Simulation summary

Crystal & Symmetry & Case & Functional & Result \\
\hline
AlRh & Cmmm, #65 & - & LDA & volume per atom 13 Å3/atom \\
FeCo2Ga & Fm-3m & +1.5% uniaxial strain along [111], other dimensions held & GGA-PBEsol & minimum optical phonon frequency ω$_{min}$ at the Γ point (imaginary modes negative) 207.0 cm-1 \\